{"formula": "TiNbMoZn", "sg": "P4mm", "case": "-3% uniaxial strain along [001]", "xc": "PET-OMat-S (machine-learned potential)", "cell volume per atom [Å^3/atom]": 16}
{"formula": "RbCa2TaO5", "sg": "Immm", "xc": "DFT (PBEsol)", "remark": "doubtful", "harmonic mean of the directional hole effective masses [mₑ]": 1.983}
{"formula": "D1a WNi4", "case": "-2.4% uniaxial strain along [110]", "xc": "DFT (PBEsol)", "min. optical phonon freq. at Γ (imag. as negative) [cm-1]": 182.0}
{"formula": "BaLiIn3", "sg": "I-4m2", "xc": "HSE06 hybrid DFT", "min. optical phonon freq. at Γ (imag. as negative) [cm-1]": 51.96}
{"formula": "W3VN4", "sg": "Pm", "xc": "PET-MAD-S 1.6 (machine-learned potential)", "cell volume per atom [Å^3/atom]": 11}
{"formula": "CoPd3Si8", "sg": "Cmmm", "xc": "DFT (PBEsol)", "min. optical phonon freq. at Γ (imag. as negative) [cm-1]": 39.85, "λe-ph": 0.395, "electron mean free path λ (300 K) [nm]": 9.614}
{"formula": "HfZrTi2N4", "sg": "Pmm2", "xc": "DFT-LDA", "near-Fermi-level density of states (DOS, window half-width ≈ 0.2 eV) [states/eV per atom]": 0.282}
{"formula": "HfCo2Al", "sg": "I4/mmm", "xc": "PBEsol+SOC", "near-Fermi-level density of states (DOS, window half-width ≈ 0.4 eV) [states/eV per atom]": 0.570, "largest atomic spin magnetic moment [μ_B]": 0.553, "largest magnitude of the atomic orbital moment μL [μ_B]": 0.024}
{"formula": "Cs4Ag2CuAuTe4", "sg": "Imm2", "xc": "DFT (PBEsol)", "bulk modulus [GPa]": 29}
{"formula": "AuF2 (gold difluoride)", "sg": "Cmce", "case": "+2% uniaxial strain along [001]", "xc": "BEEF-vdW", "remark": "doubtful: it relaxed to a cell whose proportions differ from the given one's by over 8%", "min. optical phonon freq. at Γ (imag. as negative) [cm-1]": 14.87}
{"formula": "LaGeS", "sg": "P4/nmm", "xc": "DFT (PBEsol)", "cell volume per atom [Å^3/atom]": 23}
{"formula": "W3Te2S4", "sg": "P1", "xc": "rVV10", "cell volume per atom [Å^3/atom]": 22}
{"formula": "In3AlP3As", "sg": "R3m", "xc": "PET-OMAD-S (machine-learned potential)", "cell volume per atom [Å^3/atom]": 25}
{"formula": "Hf2N (dihafnium nitride)", "sg": "Pnnm", "xc": "HSE12s", "calculated bandgap energy [eV]": 0.0}
{"formula": "β-lead dioxide", "sg": "P42/mnm", "case": "+1.5% biaxial strain in the (110) plane, other dimensions held", "xc": "HSE06 hybrid DFT", "calculated minimum direct energy gap [eV]": 0.221, "strain energy per atom [meV/atom]": 8.174, "average in-plane stress (tensile positive) [GPa]": 6.045}
{"formula": "MgAl2Se4", "sg": "I-42m", "xc": "DFT (PBEsol)", "remark": "without LO-TO splitting", "highest Γ-point phonon frequency [cm-1]": 411}
{"formula": "Hf4SbC2As", "sg": "P-6m2", "xc": "rSCAN", "near-Fermi-level density of states (DOS, window half-width ≈ 0.2 eV) [states/eV per atom]": 0.477}
{"formula": "Mg2Cd3S5", "sg": "Imm2", "case": "-1% biaxial strain in the (100) plane", "xc": "DFT (PBEsol)", "static dielectric constant": 8}
{"formula": "Sn4SiGe3", "sg": "Cm", "xc": "HSE06 hybrid DFT", "excess enthalpy over a mechanical mixture of P-6m2 SnGe and P-6m2 SnSi [meV/atom]": 2.915}
{"formula": "Ba3MoO6", "sg": "C2/m", "xc": "HSE06 hybrid DFT", "min. optical phonon freq. at Γ (imag. as negative) [cm-1]": 61.94}
{"formula": "Ni4CuAl3", "sg": "P4/mmm", "xc": "MACE-MPA-0 (machine-learned potential)", "arithmetic mean of the Voigt and Reuss shear moduli [GPa]": 59.67, "Young's modulus (Voigt–Reuss–Hill average) [GPa]": 159.8, "elastic modulus C11 [GPa]": 187.9, "elastic modulus C12 [GPa]": 157.7, "elastic modulus C13 [GPa]": 145.7, "elastic modulus C33 [GPa]": 210.0}
{"formula": "Zn4STe3", "sg": "Pmm2", "xc": "r2SCAN meta-GGA", "crystallographic density Dx [g/cm³]": 5.377, "average nearest-neighbor distance [Å]": 2.497, "lattice parameter a [Å]": 4.208, "b [Å]": 8.428, "lattice constant c [Å]": 5.889, "mean distance d_avg of the 4 nearest atoms from the Zn site [Å]": 2.574}
{"formula": "Mg2SSe", "sg": "R-3m", "case": "at 2.5 GPa", "xc": "r2SCAN meta-GGA", "dilatation ΔV/V [%]": -3.134}
{"formula": "HgB2C8N8", "sg": "P-3m1", "case": "-1.5% biaxial strain in the (0001) plane", "xc": "MVS", "calculated minimum direct energy gap [eV]": 5.589}